First-principles data

Compound, System, Theory, Remark, log10[uptake rate on W(110) / uptake rate on SiO₂] at 150 °C, log10[uptake rate on W(110) / uptake rate on SiO₂] at 250 °C, log10[uptake rate on W(110) / uptake rate on SiO₂] at 350 °C
bare W(110) versus amorphous SiO2 with 4.1 OH per nm², "initial uptake of dimethylbis(methylcyclopentadienyl)hafnium with no inhibitor, precursor at 10 Pa", transition-state theory on rev-vdW-DF2//r2SCAN+rVV10 (no better than guessing on published processes), "this method missed its lab check on sticking probabilities; first steps on ideal surfaces, not a film's selectivity; one patch of a glass that a learned potential made; the slab has a lower form; this approach missed its lab check on selectivity; uptake on W(110) may be too high", 1.4, 2.3, 2.9